First-principles data

## beta-calcium nitride
r2SCAN results
volume per atom: 18.1 A^3/atom